Relaxed structures from a DFT study of a free-standing 2.93 nm thick (010) film of TiSi2 (Cmcm); 21 atomic layers, both faces Si-terminated and cut 1.99 Å above the next Ti layer

They can include metastable forms, forms that only their symmetry keeps from distorting, and reference structures, such as a clean host or a free molecule. Many lattices were held, and may come from another functional.

A film (18 Si and 8 Ti atoms), relaxed in PBEsol:
26
Lattice="3.5282 0 0 0 3.5661 0 0 0 42.1" pbc="T T F"
Si 0 2.675 7.58
Si 1.764 0.892 7.655
Ti 1.764 2.675 9.705
Si 0 0.892 10.111
Si 0 2.675 11.78
Ti 1.764 0.892 12.408
Si 0 0.892 14.369
Si 1.764 2.675 14.356
Ti 0 2.675 16.349
Si 1.764 0.892 16.898
Si 1.764 2.675 18.505
Ti 0 0.892 19.076
Si 0 2.675 21.042
Si 1.764 0.892 21.058
Ti 1.764 2.675 23.024
Si 0 0.892 23.595
Si 0 2.675 25.202
Ti 1.764 0.892 25.751
Si 0 0.892 27.744
Si 1.764 2.675 27.731
Ti 0 2.675 29.692
Si 1.764 0.892 30.32
Si 1.764 2.675 31.989
Ti 0 0.892 32.395
Si 0 2.675 34.445
Si 1.764 0.892 34.52

A film (18 Si and 8 Ti atoms), relaxed in r2SCAN:
26
Lattice="3.5282 0 0 0 3.5661 0 0 0 42.1" pbc="T T F"
Si 0 2.675 7.424
Si 1.764 0.892 7.504
Ti 1.764 2.675 9.569
Si 0 0.892 10.02
Si 0 2.675 11.658
Ti 1.764 0.892 12.321
Si 0 0.892 14.296
Si 1.764 2.675 14.286
Ti 0 2.675 16.291
Si 1.764 0.892 16.88
Si 1.764 2.675 18.457
Ti 0 0.892 19.066
Si 0 2.675 21.045
Si 1.764 0.892 21.055
Ti 1.764 2.675 23.034
Si 0 0.892 23.643
Si 0 2.675 25.22
Ti 1.764 0.892 25.809
Si 0 0.892 27.814
Si 1.764 2.675 27.804
Ti 0 2.675 29.779
Si 1.764 0.892 30.442
Si 1.764 2.675 32.08
Ti 0 0.892 32.531
Si 0 2.675 34.596
Si 1.764 0.892 34.676
